C2As2F12N2Te4 (P21/c) by LDA (remark: doubtful) -> m_h* (harmonic average over directions) 4.667 m₀
tetragonal Al₄NPAs₂ (P-4m2, no. 115) by TASK -> m_h* (harmonic average over directions) 0.370 m₀, median energy of optical excitations 6.305 eV
monoclinic C₃IN (P2₁/m, no. 11) by r²SCAN+D3(BJ) -> m_h* (harmonic average over directions) 2.088 m₀
trigonal SrZrSeO₆ (P312, no. 149) by LDA -> m_h* (harmonic average over directions) 4.389 m₀
orthorhombic magnesium tetraboride (Pnma, no. 62) by PBEsol -> m_h* (harmonic average over directions) 0.269 m₀
rhombohedral CsLaS₂ (R-3m, no. 166) by TASK (remark: doubtful) -> m_h* (harmonic average over directions) 1.197 m₀
M'-type lutetium tantalate, (100)-plane biaxial strain: +1% by r2SCAN -> m_h* (harmonic average over directions) 1.777 m₀, energy difference ΔE with respect to the unstrained lattice 1.676 meV/atom, mean in-plane stress (negative in compression) 2.458 GPa
rhombohedral cadmium metagermanate (R-3c, no. 167) by TM -> m_h* (harmonic average over directions) 1.946 m₀